r2SCAN meta-GGA gives Sc impurity at the (10-11) symmetric tilt boundary with [1-210] tilt axis in hexagonal close-packed Ru (one Ru atom replaced by solute per 0.66 nm² of GB, 2.3 Å from the boundary plane) (remark: this method missed its lab check) an E_seg relative to a substitutional site in bulk Ru (negative if bound) of -0.25 eV.